| Compound | Symmetry | System | Theory | Remark | Result |
|---|---|---|---|---|---|
| GaCoMo₄Se₂S₆ | R3m, #160 | - | PET-OMat-S (machine-learned potential) | - | bulk modulus B_0 114 GPa |
| Zn₃CdSe₂Te₂ | P3m1, #156 | (112̄0) surface plane, slab thickness = 6.3 Å | rMS-RPBEl | doubtful: it includes the strain energy of another functional's geometry | surface energy 0.10 J m-2 |
| B₄PAsSb₂ | R3m, #160 | (112̄0) surface plane, slab thickness = 3.5 Å | HISS | doubtful: it includes the strain energy of another functional's geometry | surface energy 0.99 J m-2 |
| L10 RhV | - | ruthenium incorporated on the vanadium sublattice, substitution level 1/16 | DFT (r2SCAN) | - | unit cell dimension a 2.712 angstrom; c-axis length 3.653 angstrom; average nearest-neighbor distance at the 12-coordinate dopant site 2.646 angstrom; relative change in mean atomic volume 0.231 % |
| Pd₂BaGe | P6₃/mmc, #194 | neutral vacant germanium site, supercell size: 32 atoms | hybrid DFT (HSE06) | - | density of electronic states g(E) within roughly 0.4 eV on either side of the Fermi level 0.457 states/eV per atom |
| alpha-quartz SiO₂ | - | neutral interstitial copper atom, 27-atom host supercell, O-rich regime | r2SCAN+D4 | doubtful: it includes the strain energy of another functional's geometry | ΔE_f 4.62 eV |
| double perovskite ScBa₂SbO₆ | - | phosphorus incorporated on the oxygen sublattice, substitution level 1/24 | SevenNet-l3i5 (machine-learned potential) | - | substitutional energy 6.47 eV |
| Mg2Si | P4/nmm | - | mBEEF | doubtful | density of electronic states g(E) within roughly 0.4 eV on either side of the Fermi level 0.218 states/eV per atom |